When the post-reaction adduct of the gas-phase exchange reaction InF3 + Al(N(CH3)2)3 → In(N(CH3)2)F2 + Al(N(CH3)2)2F (spin multiplicity 1) is calculated with r2SCAN-D4//ωB97X-D3(BJ) (remark: not checked against measurements), the ΔH_298 with respect to the isolated reactants is -325.2 kJ mol⁻¹.

When H_i near the SiO2/Si-strained Si0.75Ge0.25(001) interface (0.9 Å into the amorphous SiO2 from interface 2, bonded to 1 O at charge +1, bonded to 1 Si at charge -1, Fermi level at the VBM of Si0.75Ge0.25, against H2 molecules) is calculated with HISS (remark: one site in one model; its rebonding leaves an atom further out short of a bond; not checked against measurements), the formation energy for a defect charge of 0 is 1.37 eV.

When an In atom (bonded to 5 O; 2.80 Å from the defect) at an O vacancy holding one H (charge +1; as H on metal; the missing O was bonded to 1 In and 2 Zn; nearest metals Zn at 1.9 Å, Zn at 1.9 Å, In at 2.8 Å, Ga at 3.2 Å and Ga at 3.4 Å) in amorphous In-Ga-Zn oxide (In:Ga:Zn = 1:1:2) is calculated with HSE06 on r2SCAN geometries (remark: such values missed their lab check, which had only other elements; a learned potential made the glass), the ¹¹⁵In quadrupolar coupling constant C_Q is -451 MHz.

We ran HSE06 hybrid DFT on interstitial H near the orthorhombic HfO2(100)/amorphous Al2O3 interface (3.6 Å inside a-Al2O3 from interface 1, coordinated by 1 O (q = +1) or 2 Al (q = -1)) (remark: one site in one model; shallow levels aren't counted; includes a wider rearrangement of the stack) and found that its most stable charge state for E_F at the valence band maximum of orthorhombic HfO2 is 1 e and its most stable charge state for E_F at the conduction band minimum of orthorhombic HfO2 is -1 e.

We ran PBE0-D3(BJ)/SMD//B3LYP-D4 on the aqueous reaction Si(CH3)3(NHSiH3) + H2O2 → Si(CH3)3(OOH) + SiH3(NH2) (undissociated molecules at 1 mol/L in pure water, no explicit solvent) (remark: checked against only a few measurements) and found that its Gibbs free energy of reaction at 25 °C is -21.9 kJ mol⁻¹.

We ran r2SCAN on r2SCAN+rVV10 geometries on a Sb atom (in C8H24GeO2SbSi2; bonded to Ge and 2 Si) of the adsorbed product of the step O-Ge(OMe)3* + Sb(SiMe3)3 → O-Ge(OMe)2(Sb(SiMe3)2)* + SiMe3(OMe) (earlier: Ge(OMe)4 binds at O-H and loses OMe as MeOH) on hydroxylated α-cristobalite SiO2(101) (single silanols, 4.9 OH/nm²) (0.61 nm⁻² coverage) (remark: the product may have lower forms) and found that its Bader charge on Sb in the ground state is -0.28 e.

We ran DD-r2SCAN on technetium substituting for titanium in antiferrodistortive SrTiO3 (total magnetic moment 2 μB for q = +1 and 3 μB for q = 0) (remark: depends on the cell's size; may include a distortion of the host itself; such values missed their lab check) and found that its emission FWHM at 0 K for electron capture in charge state +1 is 0.56 eV.

When a silicon–scandium defect pair (Si_Ga–Sc_Ga) in hexagonal GaN (charge +1, C1 symmetry, local vibrational mode: the 3rd highest of 7, mainly a stretch of N-Si) is calculated with HSE06 at r2SCAN's lattice (remark: may lie within the host's longitudinal optical band), the harmonic vibrational frequency is 779 cm⁻¹.

When a C atom (in C2H5OZn; bonded to 3 H and C) of the adsorbed product of the step O-ZnEt* + N2O → O-Zn(OEt)* + N2 (earlier: ZnEt2 binds at O-H and loses Et as C2H6) on (0001) face of wurtzite-structure ZnO after hydroxylation, carrying 5.6 OH bridges per nm² (0.92 nm⁻² coverage) is calculated with r2SCAN ΔSCF on r2SCAN+rVV10 geometries (remark: not checked against measurements; the slab has an unscreened polarization field; the product may have lower forms), the core-level C 1s binding-energy shift relative to C bonded to 3 H and C in gaseous ZnEt2 is -2.42 eV, the initial-state part of the C 1s shift (relative to C bonded to 3 H and C in gaseous ZnEt2) is -1.02 eV and the final-state effect on the C 1s BE shift relative to C bonded to 3 H and C in gaseous ZnEt2 is -1.40 eV.

We ran r2SCAN+rVV10 on a C atom (bonded to 3 H and C) of intact adsorbed acetic acid on clean Pt(111) (0.94 nm⁻² coverage) and found that its shortest C–H bond length is 1.08 Å, its length of the longest carbon–hydrogen bond is 1.09 Å, its bonded C–C distance is 1.49 Å and its vertical offset Δz from the highest non-H atom of the pre-adsorption surface is 4.6 Å.

We ran DFT (PBEsol) on the band of the C-H stretch of CH3 bonded to N (the 2nd highest in wavenumber of 3 such; 2 modes per cell) at the reacting site after the step Hf(NMe2)4 → Hf(NMe2)3* + NMe2* on pristine Ge(100) in the p(2×2) asymmetric-dimer structure (cell covering 1.3 square nanometres) (remark: another conformer than in r2SCAN+rVV10; the product may have lower forms) and found that its intensity-weighted mean harmonic frequency is 2798 cm⁻¹.

We ran r2SCAN+rVV10 on the band of the O-H stretch of weakly hydrogen-bonded OH bonded to two Hf (the lower in wavenumber of 2 such; one mode per cell) at the reacting site after the step O-H* + HfCl4 → O-HfCl3* + HCl on amorphous HfO2 with 6.7 OH per nm² (1.2 nm² cell) (remark: such values missed their lab check in r2SCAN+rVV10; one small patch, and a learned potential made the glass; the product may have lower forms; rough for a hydrogen-bonded group) and found that its 0→1 transition wavenumber (Morse oscillator estimate) is 3470 cm⁻¹.

When perovskite SrZrO3 with 1 Y for Zr and 1 interstitial H in 8 formula units (lowest arrangement found, stress-free, space group P1, pseudocubic axes a ≤ b ≤ c) is calculated with DFT (PBEsol) (remark: not checked against measurements; the cell is polar, so this may be a frozen ferroelectric's response; includes local shifts around the defects), the ionic polarization calculated from formal charges is 2.2 μC cm⁻².

We ran RPBE on rescaled rev-vdW-DF2 geometries on the Si-terminated (021) surface of C49-TiSi2 containing one H-on-Ti point defect at a depth of 1.0 Å (axes a < c < b, H sits at the side of the vacancy, whose formation is included) (remark: the same calculation in rev-vdW-DF2 missed its lab check on pure metals; the real surface would probably be partly covered by its own adatoms; metastable, as the impurity lies lower away from the site) and found that its replacement energy of Ti by H, with ½ H2(g) as the H source and solid Ti as the Ti reservoir is 3.00 eV and its E_seg (vs. equivalent site 4.5 Å deep, negative when this site is preferred) is -0.70 eV.

We ran r2SCAN meta-GGA on cleavage fracture on (111) planes in AlAs (F-43m, cubic) (interlayer spacing 2.46 Å at the cut, Al termination on one face and As on the other) and found that its traction at a rigid opening displacement of 0.15 Å is 9.77 GPa, its traction at a rigid opening displacement of 0.3 Å is 15.1 GPa, its traction at a rigid opening displacement of 0.45 Å is 17.6 GPa, its traction at a rigid opening displacement of 0.6 Å is 18.5 GPa, its traction at a rigid opening displacement of 0.65 Å is 18.6 GPa and its traction at a rigid opening displacement of 0.8 Å is 18.2 GPa.

We ran PBEsol on HSE06 geometries on a vacancy–strontium defect pair (v_O–Sr_Hf) in ordered Hf0.5Zr0.5O2 (Pc, monoclinic) (polar orthorhombic phase, Hf and Zr in alternate (001) planes, charge -1, spin 1/2, on the O site with 2 Hf and 1 Zr at a mean 2.11 Å, about C1 symmetry, nucleus: Zr with 6 O at 2.03 to 2.24 Å, with the most spin) (remark: the isotropic part lacks core polarization) and found that its axial hyperfine parameter b of ⁹¹Zr (defined by A∥ = a + 2b) is -14.5 MHz.